Within HISS, Ga2Se3 (gallium sesquiselenide) in #12 (remark: doubtful) is found to have an electron effective mass of 0.18 mₑ.
Within HISS, BaAg2SiSe2Te2 in Fmm2 (remark: doubtful) is found to have an electron effective mass of 0.19 mₑ.